DFT results

orthorhombic Nd3SbO7 (Cmcm, No. 63); DFT-r2SCAN; me* along a: 0.58 m_e; c-axis electron effective mass: 0.59 m_e; electron effective mass along b: 0.60 m_e
monoclinic NpZnSrO5 (C2/c, No. 15); DFT-r2SCAN; Np spin moment magnitude (with SOC): 0.92 Bohr magnetons
rhombohedral ScZn2CsBr8 (R-3, No. 148); r2SCAN+rVV10; conduction-band density-of-states effective mass: 9.1 m_e; conduction-band effective DOS at 300 K: 6.9e+20 cm⁻³; spacing of the two lowest CBs: 0.01 eV; hole effective mass mh*: 5.0 m_e; valence band DOS mass: 8.4 m_e; effective DOS Nv (T = 300 K): 6.1e+20 cm⁻³
Ba2Rh5B4 (Fmmm); DFT-r2SCAN; absorptive part of the interband relative permittivity at 3 eV: 11; absorptive part of the interband relative permittivity at 5 eV: 8.0
monoclinic Zn5Cu6Ge (P2/m, No. 10); DFT-r2SCAN; real part ε1 of the complex permittivity for 633 nm light: -17; optical dielectric constant (imaginary part, 633 nm): 15
tetragonal Sn2Ag (I4/mcm, No. 140); DFT-r2SCAN; lightness in the CIE L*a*b* color space: 90; colour parameter a*: 0.00; yellowness (b*): 1; chroma C*: 1
Y2Mo4O15 (P21/c); DFT-r2SCAN; elastic modulus c11: 75.6 GPa; elastic modulus c12: 30.1 GPa; elastic modulus c13: 21.0 GPa; elastic modulus c22: 109 GPa; elastic modulus c23: 47.2 GPa; elastic modulus c33: 68.6 GPa
monoclinic Zn2Ba2Ge (C2/m, No. 12); DFT-r2SCAN; first-neighbor distance r(Zn–Ge): 2.56 Å; first-neighbor distance r(Ba–Zn): 3.43 Å
monoclinic Cr2Y2C3 (C2/m, No. 12); DFT-r2SCAN; Vzz(Y): 5.80 ×10²¹ V/m²; asymmetry parameter of the electric field gradient at Y: 0.64; Vzz(Cr): -7.32 ×10²¹ V/m²; asymmetry parameter of the electric field gradient at Cr: 0.31; Cr quadrupolar coupling magnitude: 26.6 MHz; highest zero-field quadrupole resonance frequency of the Cr nuclei: 13.5 MHz
orthorhombic AgKCO3 (Ibca, No. 73); DFT-r2SCAN; Vzz(C): 2.77 ×10²¹ V/m²; asymmetry parameter of the electric field gradient at C: 0.31
cubic Fe2Lu2O7 (Fd-3m, No. 227); r2SCAN+U; real part ε1 of the complex permittivity for 633 nm light: 3.1; optical dielectric constant (imaginary part, 633 nm): 2.9
rhombohedral RhSc3O6 (R-3, No. 148); DFT-r2SCAN; elastic modulus c11: 299 GPa; elastic modulus c12: 131 GPa; elastic modulus c13: 158 GPa; elastic modulus c33: 256 GPa; elastic modulus c44: 74.4 GPa; elastic modulus c14: -2.1 GPa
orthorhombic GaZn3Y2 (Pmm2, No. 25); DFT-r2SCAN; absorptive part of the interband relative permittivity at 3 eV: 7.4; absorptive part of the interband relative permittivity at 5 eV: 9.3
orthorhombic Pt3Ir3Ti2 (Pmmm, No. 47); DFT-r2SCAN; formation enthalpy: -0.85 eV per atom
monoclinic AuAgRb4As2 (C2/m, No. 12); r2SCAN+rVV10; conduction-band density-of-states effective mass: 0.48 m_e; conduction-band effective DOS at 300 K: 8.4e+18 cm⁻³; spacing of the two lowest CBs: 0.26 eV; hole effective mass mh*: 3.0 m_e; valence band DOS mass: 3.2 m_e; effective DOS Nv (T = 300 K): 1.4e+20 cm⁻³
Sc5Sn2Bi2 (Cmce); DFT-r2SCAN; volume: 24.8 Å^3/atom
tetragonal Sn3Pd4Ba2Ge (P-4m2, No. 115); DFT-r2SCAN; ρ_calc: 7.88 g/cm³
Na2MgSnSe4 (C2); r2SCAN+rVV10; b-axis hole mass mh,b: 0.61 m_e; effective mass of holes at 3° to the ab-plane normal: 1.1 m_e; hole eff. mass (3° from a): 2.2 m_e
K3NdTb2Te6 (C2/m); r2SCAN+rVV10; electron effective mass along b: 0.41 m_e; me* along a: 0.41 m_e; effective mass of electrons along the ab-plane normal: 0.72 m_e
orthorhombic W5Nb (Cmmm, No. 65); DFT-r2SCAN; bulk resistivity times mean free path along the axis where the product is largest: 10.6 ×10⁻¹⁶ Ω m²
triclinic V2BaO2F8 (P-1, No. 2); r2SCAN+rVV10; V quadrupolar coupling magnitude: 1.49 MHz; highest zero-field quadrupole resonance frequency of the V nuclei: 0.295 MHz; Vzz(O): -0.88 ×10²¹ V/m²; asymmetry parameter of the electric field gradient at O: 0.40; O quadrupolar coupling magnitude: 0.542 MHz; highest zero-field quadrupole resonance frequency of the O nuclei: 0.158 MHz
Ca3In4Al2 (C2/m); DFT-r2SCAN; Vzz(Al): 1.79 ×10²¹ V/m²; asymmetry parameter of the electric field gradient at Al: 0.09; Al quadrupolar coupling magnitude: 6.34 MHz; highest zero-field quadrupole resonance frequency of the Al nuclei: 1.90 MHz
tetragonal Ag2PtSc (I4/mmm, No. 139); DFT-r2SCAN; unscreened plasma frequency: 4.67 eV; RMS Fermi velocity: 5.95 ×10⁵ m/s; ρλ: 15.5 ×10⁻¹⁶ Ω m²; minimum plasma frequency: 4.09 eV; max. plasma freq.: 4.94 eV; best-axis ρλ: 14.0 ×10⁻¹⁶ Ω m²
tetragonal PdZrHf (I4mm, No. 107); DFT-r2SCAN; Vzz(Hf): 9.15 ×10²¹ V/m²; asymmetry parameter of the electric field gradient at Hf: 0.00; Hf quadrupolar coupling magnitude: 746 MHz; highest zero-field quadrupole resonance frequency of the Hf nuclei: 160 MHz; Vzz(Zr): 2.59 ×10²¹ V/m²; asymmetry parameter of the electric field gradient at Zr: 0.00